[RPBE-D3//r2SCAN+rVV10] Si(NMe2)4 adsorbed on hydroxylated α-Al2O3(0001), with 15.3 bridging OH per nm², coverage 0.73 per nm², intact (remark: not checked against measurements): adsorption energy, defined as E(adsorbate/surface) − E(surface) − E(free adsorbate) = -0.95 eV
[rev-vdW-DF2] PH3/cubic TaN(100) adsorption system (bare surface, distorted), adsorbed as the whole molecule, 0.65 per square nanometre (remark: the same calculation in r2SCAN+rVV10 missed its lab check; the thin slab distorts; the surface is metastable, as it has a lower form): adsorption energy, defined as E(adsorbate/surface) − E(surface) − E(free adsorbate) = -0.95 eV
[rev-vdW-DF2] Mo(NMe2)4 adsorbed on Mo(110), with half a layer of O in threefold hollows (2×1), coverage 0.89 per nm², intact (remark: not checked against measurements): adsorption energy, defined as E(adsorbate/surface) − E(surface) − E(free adsorbate) = -2.26 eV
[rev-vdW-DF2//r2SCAN+rVV10] AlMe2(OiPr) adsorbed on Si(100)-(2×1), with one H on each dimer atom, adsorbed as the whole molecule, 0.85 per square nanometre (remark: not checked against measurements; counts from the monomer, though the vapour can be largely dimers; at best metastable, as a reacted form is lower in r2SCAN+rVV10): adsorption energy, defined as E(adsorbate/surface) − E(surface) − E(free adsorbate) = -0.53 eV
[r2SCAN+rVV10] MeSH adsorbed on amorphous HfO2 with 6.7 OH per nm², adsorbed as the whole molecule, 0.84 per square nanometre (remark: not checked against measurements; one small patch, and a learned potential made the glass): adsorption energy, defined as E(adsorbate/surface) − E(surface) − E(free adsorbate) = -0.86 eV
[r2SCAN+rVV10] TMIn precursor adsorbed on a bare (111)-oriented Cu2O substrate, adsorbed as the whole molecule, 0.81 per square nanometre (remark: not checked against measurements; partly dissociated, with a bond stretched by over 18%; the surface is metastable, as it has a lower form): adsorption energy, defined as E(adsorbate/surface) − E(surface) − E(free adsorbate) = -2.24 eV
[rev-vdW-DF2] SiH2Cl2 adsorbed on Ni/Si-terminated NiSi(010) (axes b < a < c) (remark: this method missed its lab check): energy of adsorption (negative = exothermic) = -0.96 eV, E_form (ref. HCl(g), SiH4(g), H2(g)) = -2.55 eV
[RPBE-D3//r2SCAN+rVV10] RuO4 on amorphous Si2N2O with 1.7 NH2/nm², 3.4 OH/nm² and 3.4 NH/nm², adsorbed as the whole molecule, 0.85 per square nanometre (remark: not checked against measurements; the gap nearly closes, so it's sensitive to the cell and method; one small patch, and a learned potential made the glass; the surface is metastable, as it has a lower form; at best metastable, as a reacted form is lower in r2SCAN+rVV10): adsorption energy, defined as E(adsorbate/surface) − E(surface) − E(free adsorbate) = -0.54 eV
[RPBE//rev-vdW-DF2] SiCl3CH2CHCH2(ads) on CoSi2(110) with Co/Si termination (remark: the same calculation in rev-vdW-DF2 missed its lab check): energy of adsorption (negative = exothermic) = -0.02 eV, formation energy referenced to gas-phase CH4, SiH4, HCl and H2 = 1.11 eV
[RPBE-D3//r2SCAN+rVV10] AlMe2Cl adsorbed on amorphous Si3N4 with 4.3 F and 4.3 NH per nm², adsorbed as the whole molecule, 0.86 per square nanometre (remark: not checked against measurements; one small patch, and a learned potential made the glass; counts from the monomer, though the vapour can be largely dimers; the surface is metastable, as it has a lower form): adsorption energy, defined as E(adsorbate/surface) − E(surface) − E(free adsorbate) = -1.15 eV
[RPBE-D3//r2SCAN+rVV10] pyridine adsorbed on 4H-SiC(0001), with one OH on each top Si atom, coverage 1.02 per nm², intact (remark: not checked against measurements; an idealized termination): adsorption energy, defined as E(adsorbate/surface) − E(surface) − E(free adsorbate) = -0.43 eV
[r2SCAN+rVV10] HF + bare siloxane-terminated α-quartz SiO2(0001) system, adsorbed as the whole molecule, 0.70 per square nanometre (remark: not checked against measurements): adsorption energy, defined as E(adsorbate/surface) − E(surface) − E(free adsorbate) = -0.26 eV
[r2SCAN+rVV10] ZrCl4 adsorbed on the bare a-InGaZnO4 surface (a = amorphous), adsorbed as the whole molecule, 0.86 per square nanometre (remark: not checked against measurements; one small patch, and a learned potential made the glass): adsorption energy, defined as E(adsorbate/surface) − E(surface) − E(free adsorbate) = -3.76 eV
[rev-vdW-DF2//r2SCAN+rVV10] HfCl4 adsorbed on the clean m-ZrO2(-111) surface, adsorbed as the whole molecule, 0.75 per square nanometre (remark: not checked against measurements; partly dissociated, with a bond stretched by over 18%): adsorption energy, defined as E(adsorbate/surface) − E(surface) − E(free adsorbate) = -2.88 eV
[rev-vdW-DF2] HCl adsorbed on (112)-oriented, Si-terminated tetragonal MoSi2 after prior adsorption of 14.5 O atoms/nm², in-plane cell area 1.24 nm² (remark: this method missed its lab check on clean surfaces; the surface itself rearranges; the layer has a lower arrangement that the search missed; may include a further rebuilding of the surface): energy of adsorption (negative = exothermic) = -0.29 eV, ΔE_ads relative to the clean surface (positive = weaker adsorption) = -0.02 eV
[RPBE//rev-vdW-DF2] Al(CH2CHCH2)(CH3)2 adsorbed on Al/Ni-terminated NiAl(110) (remark: the same calculation in rev-vdW-DF2 missed its lab check): energy of adsorption (negative = exothermic) = 0.03 eV, formation energy relative to Al(s), CH4(g) and H2(g) = 5.06 eV
[vdW-DF2] Hf(NMe2)4 adsorbed on bare W(110), coverage 0.88 per nm², intact (remark: the same calculation in r2SCAN+rVV10 missed its lab check; at best metastable, as a reacted form is lower in r2SCAN+rVV10): adsorption energy, defined as E(adsorbate/surface) − E(surface) − E(free adsorbate) = -1.83 eV
[rev-vdW-DF2//r2SCAN+rVV10] NH2 on a fluorinated rutile SnO2(110) slab with 4.7 terminal and 4.7 bridging F per square nanometre, adsorbed as the whole molecule, 0.78 per square nanometre (remark: not checked against measurements; depends on the slab's thickness): adsorption energy, defined as E(adsorbate/surface) − E(surface) − E(free adsorbate) = -0.80 eV
[r2SCAN+rVV10//rev-vdW-DF2] Zn(C2H5)(hfac)/Ru(0001), hfac: hexafluoroacetylacetonate (remark: the same calculation in rev-vdW-DF2 missed its lab check): energy of adsorption (negative = exothermic) = -3.69 eV, ΔEf (vs. Zn(s), CH4(g), H2O(g), HF(g), H2(g)) = 8.59 eV
[vdW-DF2] adsorbed MoF6 on bare Co(0001), adsorbed as the whole molecule, 1.19 per square nanometre (remark: the same calculation in r2SCAN+rVV10 missed its lab check; at best metastable, as a reacted form is lower in r2SCAN+rVV10): adsorption energy, defined as E(adsorbate/surface) − E(surface) − E(free adsorbate) = -1.58 eV
[RPBE-D3//r2SCAN+rVV10] AlMe2Cl adsorbed on hydroxylated MgO(111), with 13.1 bridging OH per nm², adsorbed as the whole molecule, 1.09 per square nanometre (remark: not checked against measurements; counts from the monomer, though the vapour can be largely dimers): adsorption energy, defined as E(adsorbate/surface) − E(surface) − E(free adsorbate) = -2.08 eV
[HSE06-D3//r2SCAN+rVV10] AlMe3 adsorbed on chlorinated rutile TiO2(110), with 2.6 terminal Cl and 2.6 bridging Cl per nm², coverage 0.87 per nm², intact (remark: not checked against measurements; depends on the slab's thickness; counts from the monomer, though the vapour can be largely dimers; at best metastable, as a reacted form is lower in r2SCAN+rVV10): adsorption energy, defined as E(adsorbate/surface) − E(surface) − E(free adsorbate) = -1.35 eV
[rev-vdW-DF2//r2SCAN+rVV10] Ti(OiPr)4 adsorbed on hydroxylated bixbyite Y2O3(111), with 3.1 bridging OH per nm², adsorbed as the whole molecule, 0.52 per square nanometre (remark: not checked against measurements): adsorption energy, defined as E(adsorbate/surface) − E(surface) − E(free adsorbate) = -2.66 eV
[r2SCAN+rVV10] CO(ads) on bare β-phase Ga2O3(010), adsorbed as the whole molecule, 0.73 per square nanometre (remark: the surface is metastable, as it has a lower form; a bond of the surface opens): adsorption energy, defined as E(adsorbate/surface) − E(surface) − E(free adsorbate) = -1.50 eV
[r2SCAN+rVV10//rev-vdW-DF2] SiH3CH3(ads) on CoSi(100) with Co/Si termination (remark: the same calculation in rev-vdW-DF2 missed its lab check; the slab's lower magnetic state isn't used): energy of adsorption (negative = exothermic) = -1.47 eV, E_form (ref. CH4(g), SiH4(g), H2(g)) = -1.21 eV
[RPBE-D3//r2SCAN+rVV10] EtNH2 adsorbed on bare Ge(100), with buckled dimers (p(2×2)), coverage 0.78 per nm², intact (remark: the same calculation in r2SCAN+rVV10 missed its lab check): adsorption energy, defined as E(adsorbate/surface) − E(surface) − E(free adsorbate) = -1.17 eV
[RPBE-D3//r2SCAN+rVV10] NF3 adsorbed on Si0.5Ge0.5(100)-(2×1), with one H on each dimer atom, coverage 0.82 per nm², intact (remark: not checked against measurements; one random arrangement of the alloy; at best metastable, as a reacted form is lower in r2SCAN+rVV10): adsorption energy, defined as E(adsorbate/surface) − E(surface) − E(free adsorbate) = -0.08 eV
[vdW-DF2] adsorbed SiH2Cl2 on bare Cu(111), adsorbed as the whole molecule, 1.14 per square nanometre (remark: the same calculation in r2SCAN+rVV10 missed its lab check): adsorption energy, defined as E(adsorbate/surface) − E(surface) − E(free adsorbate) = -0.27 eV
[vdW-DF2] F(ads) on bare RuAl(110), atomic adsorption, surface coverage 1.00 /nm² (remark: the same calculation in r2SCAN+rVV10 missed its lab check): adsorption energy, defined as E(adsorbate/surface) − E(surface) − E(free adsorbate) = -4.65 eV, adsorption energy relative to ½ F2 = -3.74 eV
[r2SCAN+rVV10] TMGa on the bare TiN(100) surface, adsorbed as the whole molecule, 0.86 per square nanometre (remark: this method missed its lab check): adsorption energy, defined as E(adsorbate/surface) − E(surface) − E(free adsorbate) = -1.57 eV
[RPBE//rev-vdW-DF2] CH3CHNCH3 on Ru/Si-terminated RuSi(110) (CsCl prototype) (remark: the same calculation in rev-vdW-DF2 missed its lab check): energy of adsorption (negative = exothermic) = -0.19 eV, E_form (ref. CH4(g), NH3(g), H2(g)) = 3.61 eV
[ωB97M-V//r2SCAN+rVV10] TMGa on the bare In0.5Ga0.5As(110) surface, adsorbed as the whole molecule, 0.69 per square nanometre (remark: the same calculation in r2SCAN+rVV10 missed its lab check; the alloy is an ordered stand-in; at best metastable, as a reacted form is lower in r2SCAN+rVV10): adsorption energy, defined as E(adsorbate/surface) − E(surface) − E(free adsorbate) = -1.02 eV